C diffusion along the Σ5 (210)[001] symmetric tilt grain boundary in fcc Rh | GGA-PBEsol (remark: the same calculation in r2SCAN missed its lab check) | energy barrier for interstitial carbon migration parallel to [001] 1.32 eV | energy barrier for interstitial carbon migration parallel to [12̄0] 1.60 eV